We ran r2SCAN on Hf<sub>8</sub>MnB<sub>18</sub> [R-3m] and found that its density is 10.55 g/cm³, its energy above competing phases is 28 meV/atom, its cohesive energy is 7.09 eV/atom and its states at Fermi level is 0.10 per eV per atom.
When NaMo3Se3 [P63/m] is calculated with r²SCAN+rVV10, the density is 6.28 g/cm³, the energy above competing phases is -29 meV/atom and the cohesive energy is 4.63 eV/atom.